At the RPBE//rev-vdW-DF2 level, CH3CCHC(CH3)O* → CH3CCHCCH3* + O* on Co/Si-terminated CoSi2(110) shows an Ea from the adsorbed reactant of 0.77 eV.
At the rev-vdW-DF2 level, the splitting of surface-bound CH3CH2CH into surface-bound CH3CH2C and one hydrogen adatom on the molybdenum/silicon-terminated (110) face of tetragonal MoSi2 (remark: this method missed its lab check) shows an Ea from the adsorbed reactant of 0.19 eV.
At the RPBE//rev-vdW-DF2 level, the reaction Rh(acac)(cod)* → Rh(acac)* + cod* on Rh(111) precovered with 5.1 H per nm² (1.57 nm² cell, acac: acetylacetonate, cod: 1,5-cyclooctadiene) (remark: only an estimate, as no saddle converged; the reactant is unbound in this method, so this means little) shows an Ea from the adsorbed reactant of 1.59 eV.
At the optB88-vdW//rev-vdW-DF2 level, the reaction Cu(CH3CH(CH2)CH3)* → Cu(CH3C(CH2)CH3)* + H* on Al/Cu-terminated η2-CuAl(001) (axes b < c < a) (remark: the same calculation in rev-vdW-DF2 missed its lab check; the barrier may be too low, as DFT didn't follow the whole path) shows an Ea from the adsorbed reactant of 0.86 eV.
At the rev-vdW-DF2 level, the reaction Mo(cyclo[C(CH2CH2)CHCHCHCH])* → Mo* + cyclo[C(CH2CH2)CHCHCHCH]* on Mo(110) (remark: this method missed its lab check; an adsorbate's ring lies on the surface, and has nearly left its metal; the barrier may be far too high, as the path may not begin at the reactant's lowest pose) shows an Ea from the adsorbed reactant of 0.52 eV.
At the r2SCAN+rVV10//rev-vdW-DF2 level, the reaction Ni(EtCp)2* → Ni(EtCp)* + (EtCp)* on Ni/Si-terminated NiSi(010) (axes b < a < c) (remark: the same calculation in rev-vdW-DF2 missed its lab check; DFT didn't follow the whole path) shows an Ea from the adsorbed reactant of 1.38 eV and an ETS relative to the gas-phase reactant of -0.99 eV.
According to rev-vdW-DF2, the surface reaction SiHCl3* → SiHCl2* + Cl* on the silicon-terminated (111) face of C54-phase TiSi2 at an initial CH3 coverage of 8.8 per nm² (cell cross-section 1.36 nm^2) (remark: this method missed its lab check on clean surfaces' barriers; the surface itself rearranges; the layer rearranges into a higher form than its reference, and a lower one may exist; may include a further rebuilding of the surface; a lower path may have been missed) has an Ea from the adsorbed reactant of 2.15 eV and an ETS relative to the gas-phase reactant of 1.78 eV.
According to rev-vdW-DF2, the reaction Cu(hfac)(cod)* → Cu(cyclo[CH2CH2CHCHCH2CHCHCH])(hfac)* + H* on Al-terminated θ-CuAl2(001) precovered with 3.8 CH3 per nm² (1.83 nm² cell, cod: 1,5-cyclooctadiene, hfac: hexafluoroacetylacetonate) (remark: this method missed its lab check on clean surfaces' barriers; the surface itself rearranges; a bond is so stretched that an adsorbate may be little more than its pieces; an adsorbed state may be short-lived; it may split as it lands; the search may have missed a lower arrangement of the layer) has an Ea from the adsorbed reactant of 1.82 eV.